We ran rev-vdW-DF2//r2SCAN+rVV10 on the etch step (*Si)2(*SiI)SiI + H2O(g) + H2O(g) → (*Si)2(*SiI)Si(OH) + HI(g) + H2O(g) (H2O replacing I, with a second H2O as the proton's relay) on (2×1) Si(100) with one iodine atom chemisorbed on each atom of the surface dimers (1.18 nm² cell) (remark: not checked against measurements; includes the strain of a crowded layer) and found that its co-adsorption energy of both molecules before reaction (negative if bound) is -0.57 eV and its reaction energy (from the separated reactants to the separated products) is 0.03 eV.
We ran HSE06-D3(BJ)//r2SCAN+rVV10 with a ωB97M-V cluster correction on the reaction O-H* + Si(OEt)4 + MeNH2 → O-Si(OEt)3* + EtOH + MeNH2 (first ligand exchange) on (101) surface of α-cristobalite SiO2 with 4.9 Q³ silanols per nm² (1.63 nm² cell) (remark: not checked against measurements) and found that its co-adsorption energy of both molecules before reaction (negative if bound) is -2.14 eV, its reaction energy (from the separated reactants to the separated products) is -0.88 eV, its reaction energy (from the separated reactants to the adsorbed products, before desorption) is -2.45 eV and its desorption energy of both gaseous products is 1.57 eV.